Computed values

| crystal | system | method | remark | solution energy (taking up hexagonal La2O3 and HF and giving off monoclinic HfO2 and H2O) [eV per La] | E_vac offset change vs. undoped film (dopant-side face − far face) [eV] |
|---|---|---|---|---|---|
| free-standing (-111) slab of monoclinic (P21/c) HfO2 with 6 cation layers | bare, doped with 1 La for Hf and 1 F for O per 44 Å² cell, dopants in the second cation layer | LDA on r2SCAN+rVV10 geometries | not checked against measurements | -0.029 | 0.44 |